InGaZnO4 in a low-density amorphous state at 4.75 g/cm³, O atom (bonded to 2 In and 2 Zn; 3.78 Å from the defect) at an O vacancy holding one H (charge -1; as H on metal; the missing O was bonded to 2 In, 1 Ga and 1 Zn; nearest metals Zn at 2.1 Å, Ga at 2.2 Å, In at 2.6 Å, Ga at 3.2 Å and In at 3.2 Å) by LAK on r²SCAN geometries (remark: such values missed their lab check; a learned potential made the glass; it may ionize in a larger cell; metals trap two of the electrons, and in HSE06 such forms are almost never as stable as charge +1; includes a lasting rearrangement of the glass) => oxygen-17 quadrupolar coupling C_Q 3.05 MHz
amorphous In-Ga-Zn oxide (In:Ga:Zn = 2:1:2), O atom (bonded to 2 In and 1 Zn at 2.15 to 2.16 Å), defect-free, quenched sample 3 by HSE06 on r²SCAN geometries (remark: such values missed their lab check; a learned potential made the glass) => oxygen-17 quadrupolar coupling C_Q 3.10 MHz
a-In–Ga–Zn–O with cation ratio In:Ga:Zn = 2:1:1, O atom (bonded to 3 In and 1 Ga at 2.07 to 2.20 Å), non-defective cell, melt-quench realization 6 by DFT-r2SCAN (remark: such values missed their lab check; a learned potential made the glass) => oxygen-17 quadrupolar coupling C_Q 3.25 MHz, quadrupolar asymmetry parameter ηQ 0.74
glassy In2O3, O atom (bonded to 3 In; to 4 In without the defect; 3.10 Å from the defect) at an O vacancy (charge 0; the missing O was bonded to 4 In; nearest metals In at 1.8 Å, In at 2.2 Å, In at 2.9 Å, In at 3.0 Å and In at 3.1 Å) by DFT-r2SCAN (remark: such values missed their lab check; a learned potential made the glass; it may ionize in a larger cell; includes a lasting rearrangement of the glass) => oxygen-17 quadrupolar coupling C_Q 4.97 MHz, quadrupolar asymmetry parameter ηQ 0.51
amorphous In-Ga-Zn oxide (In:Ga:Zn = 1:3:6), O atom (bonded to 1 Ga and 3 Zn; 3.76 Å from the defect) at interstitial H (charge +1; as a hydroxyl; nearest metals Ga at 2.4 Å, Zn at 2.6 Å, Zn at 2.7 Å, Zn at 2.8 Å and Ga at 3.2 Å) by HSE06 on r²SCAN geometries (remark: such values missed their lab check; a learned potential made the glass; the sign means little, as η is near 1) => oxygen-17 quadrupolar coupling C_Q -3.30 MHz
glassy Ga2O3, O atom (bonded to 3 Ga; 3.32 Å from the defect) at an O vacancy holding one H (charge +1; as H on metal; the missing O was bonded to 4 Ga; nearest metals Ga at 1.8 Å, Ga at 2.1 Å, Ga at 2.2 Å, Ga at 2.3 Å and Ga at 3.4 Å) by HSE06 on r²SCAN geometries (remark: such values missed their lab check; a learned potential made the glass) => oxygen-17 quadrupolar coupling C_Q 5.69 MHz
a-In–Ga–Zn–O with cation ratio In:Ga:Zn = 3:1:2, O atom (bonded to 3 In and 1 Zn; 2.55 Å from the defect) at interstitial H (charge -1; as H on metal; nearest metals Zn at 1.7 Å, In at 1.9 Å, In at 2.8 Å, Zn at 3.0 Å and Zn at 3.2 Å) by DFT-r2SCAN (remark: such values missed their lab check; a learned potential made the glass; usually not the lowest form at this charge; includes a lasting rearrangement of the glass) => oxygen-17 quadrupolar coupling C_Q 1.56 MHz, quadrupolar asymmetry parameter ηQ 0.68